Simulation summary

When O-vacancy defect near the interface of an amorphous HfO$_{2}$ film on amorphous In$_{2}$O$_{3}$ (at a depth of 5.4 Å in amorphous HfO$_{2}$ from interface 1, 2-fold coordinated by Hf) is calculated with HISS (remark: one site in one model; one charge is only metastable; a nearby site is lower; a lower state of another sort isn't counted; not converged with the cell's size; a lower structure may be missing; the same calculation in HSE06 missed its lab check), the transition level above valence band of amorphous In2O3 (+2/+1) is 4.09 eV and the transition level above valence band of amorphous In2O3 (+2/0) is 3.79 eV.